MgZnAlO2(BO3) (Pbam) | PBEsol | net spin moment 0.00 μB/atom